Calculated properties

When Cs2Pd3TlS2 (space group #164) is calculated with DFT (r2SCAN), the ρ_calc is 5.76 g cm⁻³, the energy above the lowest-energy combination of other phases is 104 meV per atom, the cohesive energy (E_coh) is 3.36 eV/atom and the electronic DOS g(EF) is 0.26 per eV per atom.
When FeOCl2 (space group P1) is calculated with r²SCAN+U, the maximum on-site magnetic moment is 3.90 μB, the μ0M is 0.00 T and the magnetic energy difference ΔE = E_other − EFM (lowest-energy other order) is -103 meV per magnetic atom.
We ran r²SCAN+U on AgCrO(SO4) (space group #15) and found that its maximum on-site magnetic moment is 2.26 μB, its μ0M is 0.00 T and its magnetic energy difference ΔE = E_other − EFM (lowest-energy other order) is -51 meV per magnetic atom.
When Cu2PdBr4 (space group #124) is calculated with r²SCAN+rVV10, the ρ_calc is 5.48 g cm⁻³, the energy above the lowest-energy combination of other phases is 49 meV per atom and the cohesive energy (E_coh) is 3.00 eV/atom.